{"compound": "α-cristobalite SiO2(101) with 4.9 single silanols per nm²", "system": "C atom (in C8H22HfN3; bonded to 2 H, N and C; one of 4 alike) of the adsorbed product of the step O-Hf(NEt2)3* + NH3 → O-Hf(NH2)(NEt2)2* + HNEt2 (earlier: Hf(NEt2)4 binds at O-H and loses NEt2 as HNEt2), coverage 0.61 per nm²", "method": "r²SCAN on r²SCAN+rVV10 geometries", "remark": "the product may have lower forms", "net Bader charge of the carbon atom in the ground state [e]": 0.42, "QTAIM charge of C in the presence of the core hole, including the hole's charge [e]": -0.71, "Bader electrons gained by the adsorbate upon core-hole creation (overestimates the charge transfer)": 0.09, "spread of initial-state C 1s binding-energy shifts over like sites (maximum minus minimum) [eV]": 0.35}